DFT results

At the EAM (force field) level, the (100) surface of CoNiTa (I4mm, No. 107) (slab thickness = 6.2 Å) shows an E_surf of 2.2 J m⁻².
At the DFT (r2SCAN) level, the (010) surface of Mg₂O₃Zn (Cmmm, No. 65) (slab thickness = 12.7 Å) shows an E_surf of 1.0 J m⁻².